DFT results

At the r²SCAN+rVV10 level, the reaction Mo(cht)(CO)3 → Mo(cht)(CO)2* + CO* (Mo(cht)(CO)3 = tricarbonyl(cycloheptatriene)molybdenum) at a full inhibitor layer of acetic acid (bound by AcOH → C2H3O2* + ½ H2; 7.4 per nm²), less one molecule per cell, on clean (110) facet of W (1.48 nm² cell) (remark: an unconfirmed saddle) shows a reacting Mo-C distance at the transition state of 3.19 Å and a reacting C-W distance at the transition state of 3.46 Å.

According to r²SCAN+rVV10, the reaction Mo(cht)(CO)3 → Mo(cht)(CO)2* + CO* (Mo(cht)(CO)3 = tricarbonyl(cycloheptatriene)molybdenum) at a full inhibitor layer of 3-hexyne (bound by hexyne → C6H9* + ½ H2; 3.3 per nm²) on bare Mo(110) (1.54 nm² cell) (remark: a spectator ligand has slipped on or left its metal; an unconfirmed saddle) has a reacting Mo-C distance at the transition state (shorter of two) of 2.49 Å and a reacting Mo-C distance at the transition state (longer of two) of 3.14 Å.